Q: What does r²SCAN give for an O atom (neighbours Ga at 1.83 Å (which has 4 O), Zn at 2.03 Å (4 O), In at 2.08 Å (4 O); 2.61 Å from the defect) at interstitial H (charge -1; as H on metal; nearest metals Zn at 1.7 Å, In at 2.1 Å, Zn at 2.9 Å, In at 2.9 Å and Ga at 3.3 Å) in reduced-density amorphous InGaZnO4 (ρ = 4.75 g cm⁻³) (remark: such values missed their lab check; a learned potential made the glass; usually not the lowest form at this charge)?
A: The ¹⁷O NMR quadrupolar coupling parameter C_Q is 5.32 MHz and the quadrupolar asymmetry is 0.36.